## Hg4TeS3 [P-43m]
PET-OMat-S+D3(BJ) (machine-learned potential) results
ΔHf: -0.15 eV atom⁻¹

## AgCuI2 [P3m1, #156]
PBEsol results
ΔHf: -0.30 eV atom⁻¹

## Al3Ga3Sb2As4 [P3m1, #156]
r2SCAN+D3(BJ) results
remark: doubtful: it includes the strain energy of another functional's geometry
ΔHf: -0.38 eV atom⁻¹

## pyrite-type iron ditelluride
PBEsol results
remark: doubtful: it includes the strain energy of another functional's geometry
ΔHf: -0.17 eV atom⁻¹
experiment: FeTe2 (Pnnm): formation enthalpy -17.2 kcal/mol (298 K)

## Al2Ga2P3As [Amm2, #38]
r2SCAN results
remark: doubtful: it includes the strain energy of another functional's geometry
ΔHf: -0.60 eV atom⁻¹

## SnGe3 [R3m, #160]
r2SCAN results
ΔHf: 0.05 eV atom⁻¹

## 1T-chromium ditelluride, free-standing 2D crystal, 1-layer slab
rev-vdW-DF2 results
ΔHf: -0.03 eV atom⁻¹

## Y3Th [Pm-3m, #221]
PET-MAD-S 1.6 (machine-learned potential) results
ΔHf: 0.04 eV atom⁻¹

## InGa2Al3P3As3 [Cm, #8]
PET-OMAD-S+D3(BJ) (machine-learned potential) results
ΔHf: -0.33 eV atom⁻¹

## EuPbS2 [R-3m, #166]
PBE results
ΔHf: -1.34 eV atom⁻¹

## BiSb3Se3Te3 [Cm, #8], free-standing 2D crystal, 1-layer slab
MACE-MPA-0+D3(BJ) (machine-learned potential) results
ΔHf: -0.16 eV atom⁻¹

## ZrTaSnSe4S2, free-standing 2D crystal
PBE results
ΔHf: -0.85 eV atom⁻¹

## lanthanum silver oxysulfide [P4/nmm, #129]
PBE results
ΔHf: -2.00 eV atom⁻¹

## BiSb5Se9, free-standing 2D crystal
PBEsol results
ΔHf: -0.26 eV atom⁻¹

## WReS3Te [P21/m, #11], free-standing 2D crystal, 1-layer slab
PET-OMat-S (machine-learned potential) results
remark: doubtful: it includes the strain energy of another functional's geometry
ΔHf: -0.43 eV atom⁻¹

## YSc2N3 [P-3m1, #164]
r2SCAN results
remark: doubtful: it includes the strain energy of another functional's geometry
ΔHf: -2.10 eV atom⁻¹

## niobium disulfide [P63/mmc, #194], free-standing 2D crystal, 1-layer slab
PBE results
remark: doubtful: it includes the strain energy of another functional's geometry
ΔHf: -1.10 eV atom⁻¹

## InGa5Al3Sb3As6 [P31m, #157]
r2SCAN results
remark: doubtful: it includes the strain energy of another functional's geometry
ΔHf: -0.39 eV atom⁻¹

## layered hexagonal AlN [P63/mmc]
PBEsol results
ΔHf: -1.42 eV atom⁻¹
experiment: AlN (wurtzite, P63mc): formation enthalpy -318.4 kJ/mol (300 K)

## Zr5C2N3 [R-3m, #166]
r2SCAN results
ΔHf: -1.65 eV atom⁻¹

## Ga4PN3 [Cm, #8]
r2SCAN results
ΔHf: -0.07 eV atom⁻¹

## In4Te2SeS [Cm, #8]
r2SCAN+D3(BJ) results
ΔHf: -0.54 eV atom⁻¹

## SnSSe [P1]
revPBE results
remark: doubtful: it includes the strain energy of another functional's geometry
ΔHf: -0.24 eV atom⁻¹

## SnGeSi2O8 [P1, #1]
PBE results
ΔHf: -2.06 eV atom⁻¹

## Ge3Sn3N8 [R-3m, #166]
r2SCAN results
ΔHf: 0.07 eV atom⁻¹

## Ir5Co3Al8 [Amm2, #38]
PBE results
remark: doubtful: it includes the strain energy of another functional's geometry
ΔHf: -0.77 eV atom⁻¹

## AlVC2 [P63mc, #186]
LDA results
remark: doubtful: it includes the strain energy of another functional's geometry
ΔHf: 0.18 eV atom⁻¹

## WSeTe [R3m, #160]
PET-MAD-S 1.6 (machine-learned potential) results
remark: doubtful: it includes the strain energy of another functional's geometry
ΔHf: -0.30 eV atom⁻¹

## SnO2 [P-3m1]
PBE+rVV10L results
remark: doubtful: it includes the strain energy of another functional's geometry
ΔHf: -1.61 eV atom⁻¹
experiment: SnO2 (rutile, P42/mnm): formation enthalpy -2.006 eV/atom

## GaAl [Cmmm]
PBEsol results
ΔHf: 0.01 eV atom⁻¹

## BaGa5 [P6/mmm]
PET-OMAD-S (machine-learned potential) results
ΔHf: -0.29 eV atom⁻¹

## Sc3CoC4 [Immm, #71]
PBEsol results
ΔHf: -0.54 eV atom⁻¹